First-principles data

Task: estimate the PET-MAD-S 1.6 (machine-learned potential) result for the (11-20) face of In3AlP4 [P3m1, no. 156] (6.1 Å film).
Answer: surface energy σ 0.7 J m⁻²

Task: estimate the DFT-PBE result for the (10-10) surface of MgS [P63mc] (7.0 Å film).
Answer: surface energy σ 0.6 J m⁻²

Task: estimate the DFT-PBEsol result for the (010) surface of HfTiO4 [P21/m] (3.8 Å film).
Answer: surface energy σ 0.5 J m⁻²

Q: What does WC give for the (001) face of cadmium oxide (CdO) [Fm-3m, no. 225] (4.7 Å film) (remark: doubtful: it includes the strain energy of another functional's geometry)?
A: The surface energy σ is 0.7 J m⁻².
Experimentally, CdO (Fm-3m) has a mean surface energy of 0.5 J/m² (rough surface enthalpy from heat of dissolution of powder, heat of solution calorimetry).